ZrN in Fm$\bar{3}$m, Fe substituting for Zr at the cation-centred (111) coherent twin boundary | PBEsol on r2SCAN geometries (remark: not checked against measurements; the reference site may not be converged) | segregation energy (on the site nearest the fault plane, negative if bound): 0.377 eV | segregation energy (on the lowest site near the fault, negative if bound): 0.035 eV